Compound	Case	Functional	Remark	Result
AlN(0001) with every outermost Al atom capped by NH2 or NH3 in a 3:1 ratio, after MoOCl4 reacts at N-H* to give N-MoOCl3* and HCl	reaction MoOCl3* + H2 → MoHCl3(OH)*, supercell area 1.00 nm², p_gas = 10 Pa	transition-state theory on r2SCAN+rVV10	not checked against measurements; the polar slab has an unscreened field; the precursor's own reaction is doubtful; the product can fall back, so it assumes a further step that takes 1 s; the reference surface relaxed to a lower form; with estimated vibrations	log10 of the net rate per site in s⁻¹ at 150 °C, ignoring competing reactions -20.8; log10 of the net rate per site in s⁻¹ at 250 °C, ignoring competing reactions -17.8; log10 of the net rate per site in s⁻¹ at 350 °C, ignoring competing reactions -16.8; log10 of the net rate per site in s⁻¹ at 450 °C, ignoring competing reactions -16.1
a-Si3N4 surface bearing 4.3 NH2 groups and 4.3 NH groups per nm²	reaction N-[C6H12BO2]* + MoO2Cl2 → N-MoOCl2(O[C6H12BO2])* at a full inhibitor layer of pinacolborane (bound by HBpin + H* → BC6H12O2* + H2; 1.7 per nm²), less one molecule per cell,, surface cell area 1.16 nm²	r2SCAN+rVV10	one patch of a glass that a learned potential made; the slab has a lower form	QTAIM charge of the reacting N atom at the transition state -2.01 e; QTAIM charge of the reacting B atom at the transition state 2.39 e; QTAIM charge of the reacting Mo atom at the transition state 2.51 e; QTAIM charge of the reacting O atom at the transition state -1.28 e
elementary step MoO2I2* + Al* → MoO2I* + AlI* on Mo(321)	-	RPBE//rev-vdW-DF2	-	reaction barrier referenced to the separately adsorbed reactants 0.26 eV
clean Si0.5Ge0.5(001)-2×1	band of the antisymmetric Ge-H stretch of GeH3 bonded to Si (one mode per cell) at the reacting site after the step GeH4(g) → GeH3* + H* (at the two atoms of one dimer (bare Si and bare Si)), 2.5 nm² surface cell	DFT-PBEsol	not checked against measurements; the product may have lower forms; rough, from few k-points	in-plane IR intensity per cell (x + y) 170 km/mol
pristine Mo(110) against a β-Si3N4(0001) surface carrying 6.0 OH and 6.0 NH groups per nm²	initial uptake of MoO2Cl2 after the inhibitor bis(dimethylamino)dimethylsilane (100 Pa; a layer with a one-molecule gap in each cell wherever it stays), 10 Pa precursor partial pressure	transition-state theory on r2SCAN+rVV10 (no better than guessing on published processes)	this method missed its lab check on sticking probabilities; first steps on ideal surfaces, not a film's selectivity; the slab has a lower form; this approach missed its lab check on selectivity; uptake on Mo(110) is rough	lg of the uptake rate on Mo(110) relative to that on hydroxylated Si3N4, at 250 °C 4.8; lg of the uptake rate on Mo(110) relative to that on hydroxylated Si3N4, at 400 °C 4.7; lg of the uptake rate on Mo(110) relative to that on hydroxylated Si3N4, at 550 °C 4.5
Cu2O(100) surface bearing 5.6 bridging OH groups per nm², representing the native oxide of copper	reaction O-H* + RuCpEt(CO)2 → O-Ru(C5H5)(CO)2* + C2H6 (RuCpEt(CO)2 = dicarbonyl(cyclopentadienyl)(ethyl)ruthenium), surface cell area 1.43 nm²	r2SCAN+rVV10	not checked against measurements	E(adsorbed products) − E(separated reactants) -0.83 eV; reaction energy between isolated reactants and isolated products -0.68 eV; desorption energy of the gaseous by-product 0.15 eV
electron-impact fragmentation of InF2Br gas into the cation InF2⁺ and the atomic anion Br⁻	-	B2GP-PLYP-D3(BJ)//ωB97X-D3(BJ)	not checked against measurements	thermochemical threshold at 0 K 8.92 eV
H diffusion along the Rh(111)/N-terminated TiN(111) coincidence interface	16:13 lattice match, 13.9° rotation, strains of -0.4% and -0.4% in TiN	DFT-r2SCAN	this method missed its lab check; an idealized interface	barrier to interstitial diffusion of H along [-101] 0.32 eV; barrier to interstitial diffusion of H along [1-21] 0.32 eV
bare W(110) slab	reaction [CHO2]* + HfCp(NMe2)3 → NMe2* + [CHO2]Hf(C5H5)(NMe2)2* (HfCp(NMe2)3 = (cyclopentadienyl)tris(dimethylamido)hafnium) at a full inhibitor layer of HCOOH (bound by HCOOH → CHO2* + ½ H2; 7.4 per nm²), less one molecule per cell,, surface cell area 1.48 nm²	r2SCAN+rVV10	not checked against measurements	E(adsorbed products) − E(separated reactants) -0.46 eV
hexagonal close-packed Ru(10-10) with randomly deposited, annealed N at an areal density of 7.6 atoms/nm²	mean of 2 samples, cut with its top layer 0.78 Å above the next, 92 Å² surface cell	LAK + Boltzmann transport	the same calculation in r2SCAN missed its lab check	surface diffuseness 1 − p (0 = fully specular) 0.740; surface-scattering contribution to the resistivity–thickness product per surface, thick-film limit, averaged over current directions 5.00 μΩ cm nm; Δρ·d per surface, thick-film limit, I ∥ [1-210] 6.58 μΩ cm nm; Δρ·d per surface, thick-film limit, I ∥ [0001] 3.42 μΩ cm nm
zinc oxide	N_i center, charge +2, spin 1/2, about Cs symmetry, nucleus: O with 1 N at 1.33 Å and 3 Zn at 2.15 to 2.20 Å, 1.33 Å from the atom with the most spin	PBEsol on HSE06 geometries	this charge is never the stable one	¹⁷O isotropic hyperfine coupling constant -9.32 MHz; ¹⁷O axial hyperfine parameter b with A∥ = a + 2b -29.7 MHz; e²qQ/h for ¹⁷O -10.3 MHz; Voronoi spin population of the atom 0.165 electrons
Al0.75Sc0.25N (wurtzite), Lu content 4.17% of cation sites	zero stress, one Al34Sc12Lu2N48 special quasirandom structure (SQS), single-domain	DFT (LDA)	not checked against measurements	e33 2.52 C m⁻²; e31 -0.78 C m⁻²; e15 -0.30 C m⁻²; effective e31 of a clamped film -2.35 C m⁻²